Calculated properties

monoclinic ordered Mg₀.₅Cd₀.₂₅Hg₀.₂₅Te in Pm was studied in rSCAN (remark: doubtful: it includes the strain energy of another functional's geometry), where its heat of formation equals -0.64 eV/atom.